At the DFT (r2SCAN) level, orthorhombic MgPd$_{2}$In$_{3}$ (space group Cmcm) shows a maximum ρλ over the transport axes of 61.7 ×10⁻¹⁶ Ω m².